| Formula | Symmetry | Case | Functional | Remark | Highest zone-center phonon [cm⁻¹] |
|---|---|---|---|---|---|
| Ba2NF | R-3m | - | PET-OMAD-S (machine-learned potential) | without LO-TO splitting | 357 |
| AuAgZnIn | F4̄3m, #216 | - | PET-OMAD-S (machine-learned potential) | without LO-TO splitting | 137 |
| LuHfZr₂N | P4/mmm, #123 | - | PET-MAD-S 1.6 (machine-learned potential) | without LO-TO splitting | 519 |
| Al₅P₂AsSb₂ | R3m, #160 | lattice parameters set to Ga₅P₂AsSb₂ values | r2SCAN meta-GGA | without LO-TO splitting | 448 |